First-principles data

At the DFT (PBEsol) level, Mg3Cd3S2Te4 [Cm] shows an energy of formation of -0.74 eV per atom. According to SOGGA, Ti₄ZnGaN₂ [No. 164] (periodic 2/2 multilayer) has a density of states within about 0.4 eV of the Fermi level of 0.461 states/eV per atom. At the vdW-DF level, NaSrSb [F-43m] shows a mean electron mass of 0.19 electron masses. According to DFT (PBEsol), MgZnS₂ [No. 156] (periodic 3/3 multilayer) has a bulk modulus of 67 GPa. According to MACE-MPA-0 (machine-learned potential), Fe2CoPt2Ni [P4mm] has a volume of 13.2 Å³ per atom. At the HSE06 hybrid DFT level, SrZrN₂ [No. 166] shows a hole mass (harmonic mean over directions) of 0.404 m_e. According to PET-OMat-S (machine-learned potential), Co4Mn2GaSi [P4/mmm] (1 + 1 superlattice) has a bulk modulus of 202 GPa. According to DFT (PBEsol), NbCu2Al [P4/mmm] has an energy of formation of -0.13 eV per atom.